Computed values

Calculations on the niobium cobalt iridium silicide NbCoIrSi2 (I-4m2) with DFT (PBEsol) yield a C33 of 409.1 GPa, a C44 of 75.00 GPa, a νH of 0.313, a polycrystalline longitudinal sound velocity of 6.116 km/s, a vt (polycrystal) of 3.193 km/s and a Debye temperature derived from elastic moduli of 444.3 K.
With DFT-LDA, we obtain for the yttrium scandium aluminum nitride Y3Sc2AlN6 (P3m1) (remark: doubtful: it includes the strain energy of another functional's geometry) a formation enthalpy of -2.03 eV/atom.
Calculations on CuGeAsTe (R3m) with PET-OMAD-S (machine-learned potential) yield a lowest q = 0 optical phonon frequency ν_opt (minus sign if imaginary) of 39.96 1/cm.
Calculations on TaNb2Co6Ga3 intermetallic (Immm) with hybrid DFT (HSE06) yield a magnetic moment per atom of 0.53 Bohr magnetons per atom.
With DFT (r2SCAN), we obtain for HfSnSi2O8 (I-4m2) a me* of 0.45 m_0.
With AM05, we obtain for Mg5Y3 intermetallic (I4/mmm) (remark: doubtful: it includes the strain energy of another functional's geometry) a formation enthalpy of -0.08 eV/atom.
With DFT (PBEsol), we obtain for the ruthenium bismuth selenide RuBiSe (P2_1/c) a vt (polycrystal) of 2.653 km/s and a Debye temperature derived from elastic moduli of 319.3 K.
Calculations on the beryllium copper iodide BeCu2I4 (I-42m) with hybrid DFT (HSE06) yield a calculated band gap of 3.72 eV.
With DFT-LDA, we obtain for ReAg8 intermetallic (I4/mmm) a mean density of states in a window of roughly ±0.2 eV centred on EF of 0.676 states/eV per atom, a spin polarization around the Fermi energy of -10.68 % and a largest single-site spin moment (m_max) of 1.247 μ_B.
Calculations on In2Al2N3P (Cm) (+1% uniaxial strain along [001]) with HSE03 yield a mean atomic volume of 15.1 Å^3/atom.
Calculations on the scandium selenide Sc2Se3 (Immm) with DFT (r2SCAN) yield a mean atomic volume of 24.6 Å^3/atom.
Calculations on the cesium lutetium fluoride CsLu2F7 (Cmmm) with DFT (PBEsol) yield a mean atomic volume of 16.7 Å^3/atom.
Calculations on the magnesium titanium fluoride MgTiF6 (C2/m) with DFT (r2SCAN) yield a calculated band gap of 5.19 eV.
With hybrid DFT (HSE06), we obtain for Pb2SnS3 (Immm) (+1.5% biaxial strain in the (010) plane) a mean atomic volume of 26.6 Å^3/atom.
Calculations on Ba2LuO3Br (P4/nmm) with DFT (PBEsol) yield a directionally averaged hole effective mass (harmonic mean) of 1.442 m_0, a polycrystalline shear modulus in the Voigt-Reuss-Hill approximation of 35.24 GPa, a VRH-averaged elastic modulus E of 89.00 GPa, a C11 of 130.8 GPa and a C12 of 58.60 GPa.
With hybrid DFT (HSE06), we obtain for Ba4AsCl5 (Immm) a calculated lowest direct bandgap of 2.288 eV.
Calculations on ScTiAu4Al2 intermetallic (P4/mmm) with BLYP yield a mean atomic volume of 18.3 Å^3/atom.
With DFT (PBEsol), we obtain for the silver lithium gallium fluoride Ag2LiGaF6 (Fm-3m) a mean atomic volume of 11.6 Å^3/atom.
Calculations on Ca2Zn3CdSe4Te2 (P1) with DFT (r2SCAN) yield a lowest q = 0 optical phonon frequency ν_opt (minus sign if imaginary) of 39.11 1/cm, a mean high-frequency relative permittivity of 6.530 and an isotropically averaged refractive index n(λ → ∞) of 2.555.
Calculations on rock-salt AlN (-1.2% biaxial strain in the (001) plane) with AM05 yield a strain energy of 4.021 meV per atom and a mean in-plane normal stress in the tension-positive convention of -6.516 GPa.
With OFR2, we obtain for MgTiIrPt intermetallic (I-4m2) a formation enthalpy of -0.84 eV/atom.
Calculations on Zr2N (P-3m1) with hybrid DFT (HSE06) (remark: without LO-TO splitting) yield a highest-frequency Γ mode without LO–TO splitting of 511 1/cm.
With DFT-LDA, we obtain for Sr2BiSbO6 (R-3) a mean atomic volume of 14.2 Å^3/atom.
Calculations on PdNi2In intermetallic (P4/mmm) with DFT (r2SCAN) yield a density ρ of 10.15 g/cm^3, a mean NN distance of 2.687 Å, a unit-cell edge length a of 3.835 Å, a length of lattice vector c of 3.764 Å and a ⟨dNN⟩ (In site, 12-fold coordination) of 2.695 Å.